Calculated properties

Na4Mg2Al20O33F2 (R-3m), (0001) surface / r²SCAN / ionization potential 5.89 eV
(120) Zn4Sb2Te3 surface (P2221) / r²SCAN+rVV10 / ionization potential 5.06 eV
(010) BeMn16Ca7As16 surface (Pm) / r²SCAN / ionization potential 4.03 eV
(0001) Mg3Se2I2 surface (R-3m) / r²SCAN / ionization potential 6.38 eV
(10-12) IrAl5Bi6Te6O36 surface (P321) / r²SCAN / ionization potential 6.07 eV
(010) CuThKPo3 surface (Cmcm) / r²SCAN+rVV10 / ionization potential 3.24 eV
(01-12) Sn2HgLi2F12 surface (R-3) / r²SCAN+rVV10 / ionization potential 9.48 eV
(0001) Ta2Be3N4 surface (P63/mmc) / r²SCAN / ionization potential 3.21 eV
(001) ZnO surface (Cmcm) / r²SCAN / ionization potential 5.42 eV; vs measured: ZnO (P63mc): ionisation energy 7.4 eV
(110) VO2F surface (P4/n) / r²SCAN+rVV10 / ionization potential 8.81 eV
(001) Bi2OS2 surface (P4/nmm) / r²SCAN+rVV10 / ionization potential 5.13 eV
(0001) SnAg2Cl6 surface (R-3) / r²SCAN+rVV10 / ionization potential 7.08 eV
(0001) Mg2PI surface (P-3m1) / r²SCAN / ionization potential 6.16 eV
(01-12) Mn2MgO3 surface (P-3m1) / r²SCAN+U / ionization potential 4.18 eV
(001) Cr2CuNa2O8 surface (P-1) / r²SCAN+U+rVV10 / ionization potential 6.59 eV
(11-20) SF8 surface (R-3) / r²SCAN+rVV10 / ionization potential 9.90 eV